First-principles data

compound; space group; functional; volume [Å³/atom]
Hf-Ni-Rh compound HfNiRh2; P4/mmm, tetragonal; r²SCAN; 14.3